Simulation summary

dicalcium stannide (Ca2Sn) (No. 62), Vac_Sn defect, in the growth that favours it most by r2SCAN with HSE06 band edges (remark: further charges may be stable) -> formation energy with the Fermi level at midgap 0.66 eV